Ca$_3$PdAl$_3$Ge$_2$ (P$\bar{6}$2m) / r2SCAN / λ$_{dip}$ (reflectance): 670 nm / reflectance at the dip: 43 %
Sc3Rh3Ge2As (P-62m) / r2SCAN / λ$_{dip}$ (reflectance): 550 nm / reflectance at the dip: 41 %
Hf6MoPt (I4/mmm) / r2SCAN / λ$_{dip}$ (reflectance): 600 nm / reflectance at the dip: 50 %
BaAu$_2$Sn$_2$ (I4/mmm) / r2SCAN / λ$_{dip}$ (reflectance): 460 nm / reflectance at the dip: 44 %
Ti8PtAu3 (P4/mmm) / r2SCAN / λ$_{dip}$ (reflectance): 600 nm / reflectance at the dip: 57 %
BaRhSi$_3$ (I4mm) / r2SCAN / λ$_{dip}$ (reflectance): 430 nm / reflectance at the dip: 42 %
ScMg$_8$Au$_6$ (R$\bar{3}$) / r2SCAN / λ$_{dip}$ (reflectance): 650 nm / reflectance at the dip: 56 %
ScRh$_4$CuAl$_2$ (P4/mmm) / r2SCAN / λ$_{dip}$ (reflectance): 650 nm / reflectance at the dip: 50 %
YRuSn$_2$ (Cmcm) / r2SCAN / λ$_{dip}$ (reflectance): 570 nm / reflectance at the dip: 45 %
BaSr$_3$Ni (I4mm) / r²SCAN+rVV10 / λ$_{dip}$ (reflectance): 440 nm / reflectance at the dip: 51 %
Mg6NiAg2 (P-62m) / r2SCAN / λ$_{dip}$ (reflectance): 620 nm / reflectance at the dip: 71 %
Y$_2$Zn$_2$Te (P$\bar{6}$m2) / r2SCAN / λ$_{dip}$ (reflectance): 530 nm / reflectance at the dip: 24 %
Sc$_3$CoGa$_3$Sn$_2$ (P$\bar{6}$2m) / r2SCAN / λ$_{dip}$ (reflectance): 610 nm / reflectance at the dip: 49 %
Mg$_3$Ni$_2$Pd (P4/mmm) / r2SCAN / λ$_{dip}$ (reflectance): 480 nm / reflectance at the dip: 50 %
Y$_4$N$_3$ (R$\bar{3}$m) / r²SCAN+rVV10 / λ$_{dip}$ (reflectance): 450 nm / reflectance at the dip: 11 %
SrAgSb$_2$ (P4/nmm) / r²SCAN+rVV10 / λ$_{dip}$ (reflectance): 480 nm / reflectance at the dip: 18 %